compound	space group	theory	a [angstrom]	density ρ [g/cm^3]	average nearest-neighbor distance ⟨dNN⟩ [angstrom]	lab value
cubic K2SiF6	Fm-3m	r²SCAN	8.017	2.840	1.956	a = 8.184 Å (hieratite, X-ray powder diffraction), density = 2.719 g/cm³ (hieratite, from X-ray cell)